formula & symmetry & method & remark & magnetization M [μ_B/atom] \\
\hline
FeAl$_{2}$B$_{2}$ & Fmmm & r²SCAN & - & 0.00 \\
CsTl$_{4}$Cl$_{5}$ & Cmcm & GGA-PBE & - & 0.00 \\
Pt$_{5}$RhO$_{8}$ & P$\bar{4}$m2 & GGA-PBEsol & the magnetic order is undecided & 0.03 \\
Li2OsSi3 & P63/mmc & r²SCAN & - & 0.00 \\